DFT results

Sr2Fe2Ge2N [C2/m] / r2SCAN meta-GGA / mean Bader atomic volume of strontium 18.6 Å^3 / mean Bader atomic volume of iron 14.4 Å^3 / mean Bader atomic volume of germanium 27.9 Å^3 / mean Bader atomic volume of nitrogen 15.2 Å^3
Ca2MgPoO6 [P21/c] / r2SCAN meta-GGA / main component Vzz of the EFG tensor at Ca -2.59 ×10²¹ V/m² / EFG asymmetry parameter η at the Ca site 0.37 / magnitude of CQ(Ca) 2.56 MHz / max. NQR freq. (Ca) 0.540 MHz / main component Vzz of the EFG tensor at Mg -0.25 ×10²¹ V/m² / EFG asymmetry parameter η at the Mg site 0.35